Computed values

1. TaRbF6 (Fm-3m), +3% [111] uniaxial strain, lateral dimensions fixed: r2SCAN lowest optical phonon at the zone centre (negative if imaginary) 28.68 cm⁻¹, mean electronic relative permittivity 1.636, long-wavelength refractive index (mean over directions) 1.279, birefringence (extraordinary less ordinary index) 0.001
2. RbMgCl3 (Pm-3m): HSE06 theoretical smallest direct gap 6.029 eV
3. CuSc2Mg2 (I4/mmm): SevenNet-0 (machine-learned potential) (remark: without LO-TO splitting) highest zone-center phonon 209 cm⁻¹
4. ordered BaSi0.5Ge0.5O3 (P21): PBEsol static dielectric constant 14.1